Simulation summary

BaCuPuTe4 (space group P21/m) was studied in r2SCAN+rVV10, where its states at Fermi level with spin-orbit coupling equals 0.44 per eV per atom.
Within r2SCAN, tetragonal Co4 Sc1 Sn6 (space group I-42m) is found to have a states at Fermi level with spin-orbit coupling of 0.42 per eV per atom.
Within r2SCAN+U, Ni2FeSnO6 (space group R3) is found to have a states at Fermi level with spin-orbit coupling of 0.19 per eV per atom.
monoclinic Ir1 O3 Sr1 (space group C2/c) was studied in r2SCAN, where its states at Fermi level with spin-orbit coupling equals 0.37 per eV per atom.
La2ScIr4Si3 (space group P-4m2) was studied in r2SCAN, where its states at Fermi level with spin-orbit coupling equals 0.50 per eV per atom and its cohesive energy with spin-orbit coupling equals 6.20 eV/atom.
Nb6SnBi (space group Pm-3) was studied in r2SCAN, where its states at Fermi level with spin-orbit coupling equals 1.13 per eV per atom.
monoclinic Ni2 Pd1 Pt8 (space group C2/m) was studied in r2SCAN, where its states at Fermi level with spin-orbit coupling equals 1.03 per eV per atom.
Y4Ni3Pt (space group Pm) was studied in r2SCAN, where its states at Fermi level with spin-orbit coupling equals 0.68 per eV per atom and its cohesive energy with spin-orbit coupling equals 5.01 eV/atom.
Within r2SCAN, Sc2Rh4Pt2B (space group I4/mmm) is found to have a states at Fermi level with spin-orbit coupling of 0.71 per eV per atom and a cohesive energy with spin-orbit coupling of 5.98 eV/atom.
Within r2SCAN, monoclinic Al13 Os4 (space group C2/m) is found to have a states at Fermi level with spin-orbit coupling of 0.26 per eV per atom and a cohesive energy with spin-orbit coupling of 5.07 eV/atom.
Within r2SCAN, orthorhombic Au3 La2 Si1 (space group Pmm2) is found to have a states at Fermi level with spin-orbit coupling of 0.60 per eV per atom.
Within r2SCAN, Sr2Au2Pb (space group Cmmm) is found to have a states at Fermi level with spin-orbit coupling of 0.46 per eV per atom.
Within r2SCAN, monoclinic Ag3 Sn8 Sr3 (space group C2/m) is found to have a states at Fermi level with spin-orbit coupling of 0.32 per eV per atom.
cubic Au1 Hf6 Sn1 (space group Pm-3) was studied in r2SCAN, where its states at Fermi level with spin-orbit coupling equals 0.52 per eV per atom.
rhombohedral In1 Mg2 Pd4 Sn1 (space group R-3m) was studied in r2SCAN, where its states at Fermi level with spin-orbit coupling equals 0.32 per eV per atom.
Pt4InBi12 (space group Im-3) was studied in r2SCAN+rVV10, where its states at Fermi level with spin-orbit coupling equals 0.50 per eV per atom.
Within r2SCAN, Ba2Pd4BiAs3 (space group P-4m2) is found to have a states at Fermi level with spin-orbit coupling of 0.53 per eV per atom.
Within r2SCAN+rVV10, monoclinic Pu1 Rb2 S4 Th1 (space group P2/m) is found to have a states at Fermi level with spin-orbit coupling of 0.62 per eV per atom.
Within r2SCAN, orthorhombic Pt3 Sr3 Zn1 (space group Cmcm) is found to have a states at Fermi level with spin-orbit coupling of 0.41 per eV per atom.
orthorhombic Mn1 Pd6 Pt5 (space group Cmmm) was studied in r2SCAN, where its states at Fermi level with spin-orbit coupling equals 1.32 per eV per atom.
orthorhombic Sn5 Sr3 Zn6 (space group Pmmn) was studied in r2SCAN, where its states at Fermi level with spin-orbit coupling equals 0.35 per eV per atom.
Within r2SCAN, tetragonal Si2 Ta1 (space group I4/mmm) is found to have a states at Fermi level with spin-orbit coupling of 0.25 per eV per atom and a cohesive energy with spin-orbit coupling of 5.98 eV/atom.
W2Ir3Ga (space group P4/mmm) was studied in r2SCAN, where its states at Fermi level with spin-orbit coupling equals 0.32 per eV per atom.
Within r2SCAN, tetragonal Pd3 Sn4 Y2 Zn1 (space group P-4m2) is found to have a states at Fermi level with spin-orbit coupling of 0.38 per eV per atom.
Zr3TaRu4 (space group Pmmm) was studied in r2SCAN, where its states at Fermi level with spin-orbit coupling equals 0.48 per eV per atom and its cohesive energy with spin-orbit coupling equals 6.71 eV/atom.
Within r2SCAN, rhombohedral Mn1 Ta1 Zn1 (space group R-3m) is found to have a states at Fermi level with spin-orbit coupling of 0.60 per eV per atom and a cohesive energy with spin-orbit coupling of 4.18 eV/atom.
tetragonal Au3 Pd4 Ti1 (space group I4/mmm) was studied in r2SCAN, where its states at Fermi level with spin-orbit coupling equals 0.53 per eV per atom.
tetragonal Au1 Cu1 Zn2 (space group I4/mmm) was studied in r2SCAN, where its states at Fermi level with spin-orbit coupling equals 0.25 per eV per atom.
tetragonal Co1 Hf4 (space group I4/m) was studied in r2SCAN, where its states at Fermi level with spin-orbit coupling equals 0.98 per eV per atom and its cohesive energy with spin-orbit coupling equals 5.84 eV/atom.
monoclinic Ca2 Ga2 Ir1 (space group C2/m) was studied in r2SCAN, where its states at Fermi level with spin-orbit coupling equals 0.45 per eV per atom.
Within r2SCAN, BiU3N4 (space group P4/mmm) is found to have a states at Fermi level with spin-orbit coupling of 0.46 per eV per atom.
cubic Au1 In1 La2 (space group Fm-3m) was studied in r2SCAN, where its states at Fermi level with spin-orbit coupling equals 0.66 per eV per atom.